YAgTe2 in P3m1, no. 156, at 300 kelvin by r²SCAN+rVV10 => lattice thermal conductivity along the a axis 1.1 W/(m K), b-direction phonon thermal conductivity kph 1.1 W/(m K), κL,c 0.66 W/(m K)
NiAl2S4 in P4122, no. 91 by DFT (r2SCAN) => constant-volume specific heat (Cv, 298 K) 0.624 J/g·K
La2PtO4 in Cmce, no. 64 by DFT (r2SCAN) => static k value 17.6
AgAuTeS3 in P21/m, no. 11, at 300 kelvin by DFT (r2SCAN) => a-axis lattice thermal conductivity of a single 100 nm grain 0.67 W/(m K), b-axis lattice thermal conductivity of a single 100 nm grain 1.6 W/(m K), lattice thermal conductivity along the c axis within a single 100 nm grain 1.4 W/(m K)